{"formula": "Ge(001)-(2×1) with no spectator adsorbates around the reaction site", "case": "reaction SiCl3* → SiCl2* + Cl* (decomposition of an adsorbed fragment; the group's Cl moves to a surface Ge atom that is two bonds from its site, and its Si atom bonds to a surface Ge atom that is two bonds from its site) at the two atoms of one dimer (Ge-SiCl3 and Ge-Cl), lateral cell area of 2.56 nm²", "xc": "HSE06-D3(BJ)//r²SCAN+rVV10", "remark": "not checked against measurements", "ΔE to the best-site product found [eV]": 0.06}
{"formula": "Si3H8* → SiH3SiH2* + SiH3* on silicon-terminated tetragonal MoSi2(112) with 5.6 preadsorbed I/nm²", "case": "lateral cell area: 1.24 nm²", "xc": "optB88-vdW//rev-vdW-DF2", "remark": "not checked against measurements; the surface itself rearranges; the layer rearranges into a higher form than its reference, and a lower one may exist; the search may have missed a lower arrangement of the layer", "reaction energy at infinite separation of the adsorbed species [eV]": 0.30}